First-principles data

- SrAu$_2$S$_4$ [I4$_1$/a]: r2SCAN meta-GGA V$_{zz}$(Au) 24.5 ×10²¹ V/m², η of the EFG at Au 0.23
- 1T-PtS$_2$: PBE0 (remark: it relaxed far from the starting structure) ΔE$_f$ -0.46 eV atom⁻¹ [experiment: formation enthalpy -108.8 kJ/mol]